crystal  symmetry  functional  calculated least direct gap [eV]  calculated band gap with spin-orbit coupling [eV]
Tl2Ge2O7  P41212  HSE06  2.04  1.91
Cd2Ba3Sb2F4  I4/mmm, No. 139  HSE06  1.08  0.84